Simulation summary

Cu-Zn-Pd compound Cu3Zn2Pd (P-3m1, no. 164); GGA-PBEsol; c-axis unscreened plasma energy 6.852 eV; ρ0λ averaged over transport directions 7.792 10⁻¹⁶ Ω m²; ρλ perpendicular to the c-axis 7.195 10⁻¹⁶ Ω m²; c-axis resistivity scaling figure of merit (ρ0λ) 9.344 10⁻¹⁶ Ω m²; Poisson's ratio (Voigt–Reuss–Hill average) 0.398; speed of sound (longitudinal, polycrystalline) 4.545 km s⁻¹
Sc-Al-Ru compound ScAl2Ru3 (P-3m1, no. 164); GGA-PBE; c-axis unscreened plasma energy 3.829 eV; ρ0λ averaged over transport directions 10.50 10⁻¹⁶ Ω m²; ρλ perpendicular to the c-axis 9.274 10⁻¹⁶ Ω m²; c-axis resistivity scaling figure of merit (ρ0λ) 14.26 10⁻¹⁶ Ω m²; ScRu–AlRu mixing energy (Pm-3m endmembers as reference) 7.628 meV/atom; Poisson's ratio (Voigt–Reuss–Hill average) 0.311
ruthenium aluminum silicide Ru3Al2Si (P-3m1, no. 164); GGA-PBEsol; c-axis unscreened plasma energy 5.458 eV; ρ0λ averaged over transport directions 8.361 10⁻¹⁶ Ω m²; ρλ perpendicular to the c-axis 7.899 10⁻¹⁶ Ω m²; c-axis resistivity scaling figure of merit (ρ0λ) 9.468 10⁻¹⁶ Ω m²; RuAl–RuSi mixing energy (Pm-3m endmembers as reference) -55.76 meV/atom; Poisson's ratio (Voigt–Reuss–Hill average) 0.278
Li-Zn compound Li5Zn (P-62m, no. 189); GGA-PBE; c-axis unscreened plasma energy 6.388 eV; ρ0λ averaged over transport directions 11.13 10⁻¹⁶ Ω m²; ρλ perpendicular to the c-axis 12.15 10⁻¹⁶ Ω m²; c-axis resistivity scaling figure of merit (ρ0λ) 9.528 10⁻¹⁶ Ω m²; Poisson's ratio (Voigt–Reuss–Hill average) 0.309; speed of sound (longitudinal, polycrystalline) 4.451 km s⁻¹
ZrAl2Ru3 (P-3m1); GGA-PBEsol; c-axis unscreened plasma energy 4.191 eV; ρ0λ averaged over transport directions 11.38 10⁻¹⁶ Ω m²; ρλ perpendicular to the c-axis 11.03 10⁻¹⁶ Ω m²; c-axis resistivity scaling figure of merit (ρ0λ) 12.14 10⁻¹⁶ Ω m²; Poisson's ratio (Voigt–Reuss–Hill average) 0.302; speed of sound (longitudinal, polycrystalline) 6.276 km s⁻¹
Ru-Ti-Al compound Ru3TiAl2 (P-3m1, no. 164); GGA-PBEsol; c-axis unscreened plasma energy 4.163 eV; ρ0λ averaged over transport directions 10.91 10⁻¹⁶ Ω m²; ρλ perpendicular to the c-axis 10.66 10⁻¹⁶ Ω m²; c-axis resistivity scaling figure of merit (ρ0λ) 11.46 10⁻¹⁶ Ω m²; RuAl–RuTi mixing energy (Pm-3m endmembers as reference) -46.82 meV/atom; Poisson's ratio (Voigt–Reuss–Hill average) 0.287
Ir-Rh-Al compound IrRh2Al3 (P-3m1, no. 164); GGA-PBE; c-axis unscreened plasma energy 4.635 eV; ρ0λ averaged over transport directions 16.85 10⁻¹⁶ Ω m²; ρλ perpendicular to the c-axis 16.68 10⁻¹⁶ Ω m²; c-axis resistivity scaling figure of merit (ρ0λ) 17.20 10⁻¹⁶ Ω m²; IrAl–RhAl mixing energy (Pm-3m endmembers as reference) -3.611 meV/atom; Poisson's ratio (Voigt–Reuss–Hill average) 0.295